Compound & Space group & Case & Theory & Remark & Result \\
\hline
(100)-oriented silicon with 13.5 × 10¹⁴ fluorine atoms/cm² added to its bare p(2×2) asymmetric-dimer surface & - & one impact of a neutral 15 eV Ar atom, incidence along the surface normal, impact parameter 0.72 Å with respect to F at height 1.0 Å and 1.81 Å with respect to Si at depth 0.2 Å, surface temperature 0 K, depth counted downward from the top host atom & r2SCAN molecular dynamics & one trajectory, not a mean & PE gain (t = 80.7 fs) 8.69 eV; PE gain (t = 113.7 fs) 10.18 eV; PE gain (t = 146.6 fs) 7.95 eV; PE gain (t = 206.5 fs) 7.43 eV; PE gain (t = 236.5 fs) 7.04 eV; PE gain (t = 278.3 fs) 6.50 eV \\
amorphous In-Zn-O with In:Zn = 1:5 & - & 9 O atoms (those within 4 Å of the defect) at interstitial H (charge -1; as H on metal; nearest metals Zn at 1.6 Å, In at 1.9 Å, Zn at 2.2 Å, Zn at 3.1 Å and In at 3.2 Å) & r²SCAN & not checked against measurements; a learned potential made the glass; usually not the lowest form at this charge; includes a lasting rearrangement of the glass; without the cell's charged background, about 0.2 eV higher per unit of positive charge & mean initial-state chemical shift in O 1s binding energy with respect to the same sites in the defect-free host 0.05 eV \\
amorphous 10:1:1 indium-gallium-zinc oxide & - & Zn atom (bonded to 4 O; 3.63 Å from the defect) at an O vacancy (charge 0; the missing O was bonded to 3 In; nearest metals In at 2.1 Å, In at 2.2 Å, In at 2.8 Å, In at 3.6 Å and In at 3.6 Å) & r²SCAN & not checked against measurements; a learned potential made the glass; it may ionize in a larger cell; includes a lasting rearrangement of the glass; with the core hole its sign may differ & initial-state Zn 1s core-level binding energy shift relative to the Zn average in the defect-free film -0.37 eV; initial-state Zn 1s core-level shift (CLS) from the same atom's binding energy in the pristine structure -0.09 eV \\
amorphous In-Ga-O with In:Ga = 1:5 & - & O atom (bonded to 3 Ga; 3.46 Å from the defect) at interstitial H (charge +1; as a hydroxyl; nearest metals Ga at 2.4 Å, Ga at 2.5 Å, Ga at 2.6 Å, Ga at 3.0 Å and Ga at 3.4 Å) & r²SCAN & not checked against measurements; a learned potential made the glass; without the cell's charged background, about 0.2 eV higher per unit of positive charge; with the core hole its sign may differ & initial-state O 1s core-level binding energy shift relative to the O average in the defect-free film 0.21 eV; initial-state O 1s core-level shift (CLS) from the same atom's binding energy in the pristine structure 0.03 eV \\
diamond (C) & - & (Mg(C)–B(C)) defect complex, charge 0, Cs but nearly C3v symmetry, local vibrational mode: the highest of 2, mainly a stretch of C-B & RPBE at r2SCAN's lattice & - & ν_harm 1386 cm^-1 \\
tetragonal Al₃Nb & I4/mmm, No. 139 & Pt solute, element-rich limits at μ_i = μ_i(pure element) or where a vacancy formation energy reaches zero, other compounds neglected & RPBE on r2SCAN geometries & the same calculation in r2SCAN missed its lab check & equilibrium E_a for Al-vacancy-assisted diffusion from the ground-state site, Nb-rich 3.72 eV; equilibrium activation energy for diffusion by the Al vacancy mechanism, relative to its most stable site (Al-rich limit) 4.95 eV \\
RuSi & Pm-3m & under a constant hydrostatic tension of 2 GPa, in shear on (110) along [001], other stresses relaxed, stress and strain counted from the hydrostatic state & r²SCAN & - & strain enthalpy at 1.4% shear strain 0.5 meV per atom; strain enthalpy at 3.5% shear strain 3.5 meV per atom; strain enthalpy at 7% shear strain 15.3 meV per atom; strain enthalpy at 10.5% shear strain 36.2 meV per atom \\
amorphous InGaZnO4 with 6.9 OH per nm² & - & band of the Al-O stretch of O bonded to Al and two Zn (one mode per cell) at the reacting site after the step O-AlCl2* + H2O → O-AlCl(OH)* + HCl (earlier: AlCl3 monomer binds at O-H and loses Cl as HCl), 1.2 nm² cell & rev-vdW-DF2 & not checked against measurements; one small patch, and a learned potential made the glass; the product may have lower forms & surface-normal component of the infrared intensity per cell 170 km/mol \\
clean Cu(110) surface & - & band of the Mo-O stretch of O bonded to two Cu and Mo (one mode per cell) at the reacting site after the step MoO2Cl2 → MoO2Cl* + Cl*, slab model with a cell area of 1.1 nm² & GGA-PBEsol & such values missed their lab check in r2SCAN+rVV10; the product may have lower forms & ν̃_harm 732 cm^-1 \\
bilayer of boron phosphide on MoSSe (Se-Mo-S from the bottom) in AbA Bc stacking & - & bottom-up stacking notation, uppercase anions, strained into a commensurate 1×1 cell & optB86b-vdW & not checked against measurements; sensitive to the choice of valence shells & interlayer distance between facing atomic planes 3.267 Å \\
atomic I on the (100) facet of CoSi with mixed Co/Si termination in the presence of 1.9 Cp ligands per square nanometre & - & periodic surface cell of 1.56 square nanometres & rev-vdW-DF2 & this method missed its lab check on clean surfaces & adsorption energy E_ads (negative = bound) -2.80 eV \\
the reaction Ni(CO)* → Ni* + CO* on Al-terminated Ni2Al3(10-11) & - & - & RPBE//rev-vdW-DF2 & this method puts whole depositions too far uphill & Δ_rE for separately adsorbed species 0.84 eV \\
F diffusion along the Σ17 (530)[001] symmetric tilt grain boundary in bcc W & - & - & RPBE & the same calculation in r2SCAN missed its lab check & F interstitial migration barrier along [001] 0.55 eV; F interstitial migration barrier along [3-50] 1.61 eV \\
β-Si3N4(0001) with 6.0 F and 6.0 NH per nm² & - & etch step (*N)SiF3 + HF(g) + H2O(g) → *NH + H2O(g) + SiF4(g) (HF breaking the last Si-N back bond, with H2O as the proton's relay; once the site has reacted with 2 HF), 1.50 nm² cell & rev-vdW-DF2//r2SCAN+rVV10 & not checked against measurements & combined adsorption energy E_ads of both molecules in the pre-reaction complex (negative if favourable) -0.99 eV; energy of the separated products relative to the separated reactants -0.79 eV; reaction energy from separated reactants to adsorbed products -1.47 eV; desorption energy E_des of both gas-phase products 0.68 eV \\
orthorhombic Pmc2₁ MgZnO₂ with Al at 2.6×10²¹ cm⁻³ on 12.5% of Zn sites & - & periodically doped ordered alloy, neutral impurities, r2SCAN cell parameters from before doping, excluding SOC & LAK on r2SCAN geometries & not checked against measurements & doped-to-undoped band velocity ratio at the Fermi surface, corrected for supercell band folding 0.99; Bloch character of the unfolded band at the Fermi energy 97 %; fraction of the band's weight on aluminum at the Fermi surface 1.6 %; wavefunction weight of the undoped band on the replaced atom at k_F 4.0 % \\
ZnF₂ (101) & - & top Zn atom (originally bonded to 5 F) carrying 1 hfac (the surface has 1 F fewer), in-plane supercell area: 1.32 nm2 & r2SCAN+rVV10 & - & Bader atomic charge of Zn 1.51 e; combined Bader charge of the ligands -0.71 e; outward shift of the Zn atom 0.12 Å; shortest bond distance from the Zn atom to the surface 1.98 Å; remaining surface coordination of the Zn atom, ligands excluded 4 \\